Calculated properties

formula  system  method  remark  standard deviation of the whole ESR pattern from In, Ga and H hyperfine splittings [mT]  standard deviation of the whole ESR pattern from In, Ga and H hyperfine splittings (without the nucleus that adds most) [mT]  participation ratio of the spin (as a share of a cell of about 170 atoms)
low-density a-InGaZnO4 (ρ = 4.75 g/cm³)  O vacancy (charge +1; the missing O was bonded to 2 In and 1 Zn; nearest metals In at 2.0 Å, In at 2.5 Å, Zn at 2.7 Å, Ga at 3.3 Å and In at 3.6 Å)  LAK on r2SCAN geometries  not checked against measurements; a learned potential made the glass; this form is never the stable one in HSE06  488.9  2.7  0.034